PBE predicts that ZrTa2C3 (010) (Pmmn) (9.1-Å-thick slab) has an E_vac − EF of 3.44 eV.
In experiments on Ge3N4 (phase not stated), the formation enthalpy is -15.1 kcal/mol, or -0.0935 eV/atom (298 K). PET-OMat-S (machine-learned potential) predicts that phenacite-type Ge3N4 has a formation energy of -0.10 eV per atom.
PBE predicts that the (100) surface of NbGa3 (I4/mmm) (3.8 Å film) (remark: doubtful: it includes the strain energy of another functional's geometry) has an E_surf of 1.62 J/m².
MACE-MPA-0 (machine-learned potential) predicts that a nanosheet of HfZrTiSe6 (R3) (thickness 1 layer) (remark: doubtful: it includes the strain energy of another functional's geometry) has a formation energy of -1.25 eV per atom.
r2SCAN predicts that the (110) surface of PdNiGeSi (Pmm2) (9.3 Å film) (remark: doubtful: it includes the strain energy of another functional's geometry) has an E_surf of 0.75 J/m².
PET-OMAD-S (machine-learned potential) gives In3NPSb (11-20) (P3m1) (8.1-Å-thick slab) an E_surf of 0.30 J/m².
PBEsol gives SnSi4C3Ge2 (100) (I-4m2) (5.2-Å-thick slab) an average nearest-neighbour interatomic distance of 1.982 Å, an extent of the slab's atomic coordinates along the surface normal of 4.710 Å and a closest atom–atom distance of 1.398 Å.
PBE gives a neutral Ta-on-Ti antisite (site 2 of 2) in Ti2TaRuAl8 (Amm2) (36-atom cell, from the pure elements) a formation energy of 0.59 eV.